DFT results

Crystal & Space group & Functional & Basal-plane hole effective mass [m0] & m$_h$* along c [m0] \\
\hline
MgCd$_4$S$_5$ & #160 & r2SCAN+rVV10 & 0.85 & 21 \\